Calculated properties

ordered Mg0.5Zn0.5O in P-421m, neutral zinc vacancy (VZn) (site 1 of 2), 32-atom cell; TASK; net μ_spin per cell: 1.993 μB; largest single-site spin moment (m_max): 0.440 μB
ordered Mg0.25Cd0.5Zn0.25Se in P-42m, neutral magnesium vacancy (VMg), 32-atom cell; DSH (remark: doubtful); net μ_spin per cell: 0.250 μB; largest single-site spin moment (m_max): 0.041 μB
ReO3-type F3Ti, substitutional manganese impurity at the titanium site (MnTi), 1 in 8; r2SCAN+rVV10; net μ_spin per cell: 11 μB; largest single-site spin moment (m_max): 4.361 μB
Li2MnBr4 in Cmmm, Zn substituting for Li, 1 in 8; r2SCAN+rVV10; net μ_spin per cell: 19 μB; largest single-site spin moment (m_max): 4.585 μB
AsAuKRb in Ama2, substitutional zinc impurity at the gold site (ZnAu), 1 in 8; r2SCAN+rVV10 (remark: doubtful); net μ_spin per cell: 0.250 μB; largest single-site spin moment (m_max): 0.013 μB
Al2Mn3Si3 in P-1, substitutional antimony impurity at the silicon site (SbSi) (next to 1 Al and 6 Mn), 1 in 12; r2SCAN (remark: doubtful); net μ_spin per cell: 10.99 μB
AgGaSSe in I212121, Sb substituting for Se, 10% Sb; r2SCAN; net μ_spin per cell: 1 μB; largest single-site spin moment (m_max): 0.247 μB
Si3V5 in P63/mcm, substitutional titanium impurity at the vanadium site (Ti_V) (15-fold site), 1 in 20; PBEsol (remark: doubtful: two programs disagree under PBEsol); net μ_spin per cell: 0.000 μB
CCl6SeSr6 in P4/mmm, neutral chlorine vacancy (VCl) (site 1 of 3), 28-atom cell; PBEsol; net μ_spin per cell: 1.073 μB; largest single-site spin moment (m_max): 0.030 μB
Ca4BiTe2Br in I4/mmm, Sb substituting for Te, 1 in 10; r2SCAN (remark: doubtful); net μ_spin per cell: 0.247 μB; largest single-site spin moment (m_max): 0.044 μB
LiNa2S4Ta in P-42m, substitutional molybdenum impurity at the tantalum site (MoTa), 1 in 4; PBEsol; net μ_spin per cell: 1.001 μB; largest single-site spin moment (m_max): 0.670 μB
Hf2NbO8Sc in I-4, neutral hafnium vacancy (VHf) (4-fold site), 24-atom cell; BEEF-vdW; net μ_spin per cell: 4 μB; largest single-site spin moment (m_max): 0.640 μB
ilmenite NiO3Ti, substitutional arsenic impurity at the nickel site (AsNi), 1 in 8; r2SCAN (remark: not the ground state); net μ_spin per cell: 13 μB; largest single-site spin moment (m_max): 1.633 μB
AsGeNiZr in P4/nmm, substitutional platinum impurity at the nickel site (PtNi), 1 in 8; r2SCAN (remark: doubtful: two programs disagree under PBEsol); net μ_spin per cell: 3.185 μB
InO4V-I, substitutional titanium impurity at the indium site (Ti_In) (site 2 of 2), 1 in 4; r2SCAN; net μ_spin per cell: 1 μB; largest single-site spin moment (m_max): 0.390 μB
Ba2MnO3 in C2/c, S substituting for O (site 2 of 4), 1 in 12; r2SCAN (remark: not the ground state); net μ_spin per cell: 20 μB; largest single-site spin moment (m_max): 4.053 μB
ordered In0.5Ga0.25Al0.25As in I-42m, substitutional lead impurity at the gallium site (PbGa), 1 in 5; LDA (remark: doubtful); net μ_spin per cell: 0.198 μB; largest single-site spin moment (m_max): 0.018 μB
ordered In0.4Ga0.4Al0.2N in Cm, substitutional silicon impurity at the nitrogen site (SiN) (next to 2 Ga and 2 In), 1 in 25; r2SCAN+D3(BJ); net μ_spin per cell: 1 μB; largest single-site spin moment (m_max): 0.204 μB
Al2Se4Sr in Cccm, substitutional tin impurity at the aluminum site (SnAl), 1 in 16; r2SCAN+rVV10; net μ_spin per cell: 1 μB; largest single-site spin moment (m_max): 0.182 μB
α-AgGaO2 in R-3m, substitutional selenium impurity at the silver site (SeAg), 1 in 7; TM (remark: doubtful); net μ_spin per cell: 0.259 μB; largest single-site spin moment (m_max): 0.059 μB
Al2InP3 in P3m1, neutral aluminum vacancy (VAl) (site 2 of 4), 48-atom cell; PBEsol (remark: doubtful: the moment doesn't fit the electron count, so bands are partly filled on this k-mesh); net μ_spin per cell: 1.663 μB; largest single-site spin moment (m_max): 0.273 μB
Ag5F8In in I-4, neutral silver vacancy (VAg) (4-fold site), 28-atom cell; r2SCAN+D3(BJ)-ATM; net μ_spin per cell: 1 μB; largest single-site spin moment (m_max): 0.515 μB
alpha-cristobalite O2Si in P41212, substitutional niobium impurity at the silicon site (NbSi), 25% Nb; r2SCAN; net μ_spin per cell: 1 μB; largest single-site spin moment (m_max): 0.423 μB
Ca4Cl6O in P63mc, substitutional fluorine impurity at the oxygen site (FO), 1 in 4; r2SCAN+D3(BJ); net μ_spin per cell: 1 μB; largest single-site spin moment (m_max): 0.093 μB